- HgZn3O4 (Pmn21): r²SCAN average vibrational frequency of the mercury atoms 70 cm-1, average vibrational frequency of the zinc atoms 180 cm-1, average vibrational frequency of the oxygen atoms 419 cm-1
- GaAl7N8 (Cm): r²SCAN axial thermal expansivity (1/a)(da/dT) at 300 K 2.7 ppm/°C, linear thermal expansion coefficient α_b at 300 K 3.2 ppm/°C, c-axis CTE at 300 K 3.1 ppm/°C